| Crystal | Symmetry | Case | Theory | Remark | Calculated band gap [eV] | observed |
|---|---|---|---|---|---|---|
| HfZrS2Te2 | Cm | - | DFT (LDA) | - | 0.00 | - |
| Ca2PtGaO6 | R-3 | under 16 GPa | DFT-HSE06 | - | 0.00 | - |
| Ti2TaNbN4 | P3m1 | - | DFT-HSE06 | - | 0.00 | - |
| LuMnNO | P4/mmm | - | PBEsol+DMFT | not the ground state | 1.40 | - |
| KRb3Ag4Se4 | I4mm | - | DFT-PBEsol | - | 0.39 | - |
| Y2Ge2O7 (yttrium digermanate) | C2/m | - | DFT-HSE06 | - | 5.90 | - |
| SrAgZn2In | Imm2 | - | WC | - | 0.00 | - |
| Y3Hg2Ga | P4/mmm | - | DFT (LDA) | - | 0.00 | - |
| CaZrCo2 | P4/mmm | fixed CaZrIr2 cell | PBEsol+SOC | - | 0.00 | - |
| MgHgZn3Se5 | R3m | on the lattice of MgHgZn3S5 | DFT-PBEsol | - | 0.69 | - |
| CsRbGeF4Br2 | I-4m2 | - | TM | - | 3.88 | - |
| InAl3SbAs3 | P3m1 | fixed GaAl3SbAs3 cell | DFT-r2SCAN | - | 0.98 | - |
| Au2Ag2In3Sn5 | Fmm2 | - | DFT (LDA) | - | 0.00 | - |
| Ca2SnGeSe4 | P2/m | -0.75% (001) biaxial strain | DD-PBE0 | - | 1.48 | - |
| BaCaSe2 | R-3m | - | DFT-HSE06 | - | 2.77 | - |
| rutile hafnium dioxide | P42/mnm | -1% (001) biaxial strain | DFT-HSE06 | - | 5.70 | unstrained HfO2 (phase not stated): band gap 5.8 eV (approximate) |